Computed values

According to ωB97M-V//ωB97X-D3(BJ), gaseous GaMe2 (name: dimethylgallium) has a Ga-centred 4p character of the orbital holding the additional electron in the structurally relaxed anion of 35 %, a Ga-centred 4s character of the orbital holding the additional electron in the structurally relaxed anion of 30 %, a C-centred 2p character of the orbital holding the additional electron in the structurally relaxed anion of 16 %, a H-centred 1s character of the orbital holding the additional electron in the structurally relaxed anion of 6 %, a C-centred 2s character of the orbital holding the additional electron in the structurally relaxed anion of 4 % and a proportion of the additional electron's orbital in the relaxed negative ion not described by the free atoms' occupied shells of 8 %.
According to ωB97M-V//ωB97X-D3(BJ), gaseous GaH2I (name: dihydridoiodogallium) has a Ga-centred 4p character of the orbital holding the additional electron in the structurally relaxed anion of 56 %, a Ga-centred 4s character of the orbital holding the additional electron in the structurally relaxed anion of 17 %, an I-centred 5p character of the orbital holding the additional electron in the structurally relaxed anion of 11 %, a H-centred 1s character of the orbital holding the additional electron in the structurally relaxed anion of 10 %, a proportion of the additional electron's orbital in the relaxed negative ion not described by the free atoms' occupied shells of 6 % and a r.m.s. radius of the attached electron's orbital in the geometry-optimised anion of 2.1 angstrom.
At the ωB97M-V//ωB97X-D3(BJ) level, gaseous Ga(EtCp)Me2 (name: (ethylcyclopentadienyl)dimethylgallium) shows a Ga-centred 4p character of the orbital holding the additional electron in the structurally relaxed anion of 48 %, a Ga-centred 4s character of the orbital holding the additional electron in the structurally relaxed anion of 17 %, a C-centred 2p character of the orbital holding the additional electron in the structurally relaxed anion of 17 %, a H-centred 1s character of the orbital holding the additional electron in the structurally relaxed anion of 6 %, a proportion of the additional electron's orbital in the relaxed negative ion not described by the free atoms' occupied shells of 8 % and a r.m.s. radius of the attached electron's orbital in the geometry-optimised anion of 2.4 angstrom.
According to ωB97M-V//ωB97X-D3(BJ), gaseous GaMe(nPr) (name: methyl(propyl)gallium) has a Ga-centred 4p character of the orbital holding the additional electron in the structurally relaxed anion of 36 %, a Ga-centred 4s character of the orbital holding the additional electron in the structurally relaxed anion of 28 %, a C-centred 2p character of the orbital holding the additional electron in the structurally relaxed anion of 18 %, a H-centred 1s character of the orbital holding the additional electron in the structurally relaxed anion of 6 %, a C-centred 2s character of the orbital holding the additional electron in the structurally relaxed anion of 4 % and a proportion of the additional electron's orbital in the relaxed negative ion not described by the free atoms' occupied shells of 7 %.
According to ωB97M-V//ωB97X-D3(BJ), gaseous GaMe2(OPh) (name: dimethyl(phenoxo)gallium) has a Ga-centred 4p character of the orbital holding the additional electron in the structurally relaxed anion of 45 %, a Ga-centred 4s character of the orbital holding the additional electron in the structurally relaxed anion of 20 %, a C-centred 2p character of the orbital holding the additional electron in the structurally relaxed anion of 12 %, a H-centred 1s character of the orbital holding the additional electron in the structurally relaxed anion of 6 %, an O-centred 2p character of the orbital holding the additional electron in the structurally relaxed anion of 4 % and a proportion of the additional electron's orbital in the relaxed negative ion not described by the free atoms' occupied shells of 10 %.
At the ωB97M-V//ωB97X-D3(BJ) level, gaseous GaMe2(OMe) (name: methoxodimethylgallium) (remark: the ion is at best metastable) shows a Ga-centred 4p character of the orbital holding the additional electron in the structurally relaxed anion of 45 %, a Ga-centred 4s character of the orbital holding the additional electron in the structurally relaxed anion of 18 %, a C-centred 2p character of the orbital holding the additional electron in the structurally relaxed anion of 9 %, a H-centred 1s character of the orbital holding the additional electron in the structurally relaxed anion of 7 %, an O-centred 2p character of the orbital holding the additional electron in the structurally relaxed anion of 5 % and a C-centred 2s character of the orbital holding the additional electron in the structurally relaxed anion of 4 %.
At the ωB97M-V//ωB97X-D3(BJ) level, gaseous Ga(SiH3)2 (name: bis(silyl)gallium) shows a Ga-centred 4p character of the orbital holding the additional electron in the structurally relaxed anion of 37 %, a Ga-centred 4s character of the orbital holding the additional electron in the structurally relaxed anion of 28 %, a Si-centred 3p character of the orbital holding the additional electron in the structurally relaxed anion of 17 %, a H-centred 1s character of the orbital holding the additional electron in the structurally relaxed anion of 10 %, a proportion of the additional electron's orbital in the relaxed negative ion not described by the free atoms' occupied shells of 5 % and a r.m.s. radius of the attached electron's orbital in the geometry-optimised anion of 2.2 angstrom.
According to ωB97M-V//ωB97X-D3(BJ), gaseous Ga(NEtMe)3 (name: tris(ethylmethylamido)gallium) has a Ga-centred 4p character of the orbital holding the additional electron in the structurally relaxed anion of 43 %, a N-centred 2p character of the orbital holding the additional electron in the structurally relaxed anion of 22 %, a Ga-centred 4s character of the orbital holding the additional electron in the structurally relaxed anion of 21 %, a H-centred 1s character of the orbital holding the additional electron in the structurally relaxed anion of 4 % and a r.m.s. radius of the attached electron's orbital in the geometry-optimised anion of 2.2 angstrom.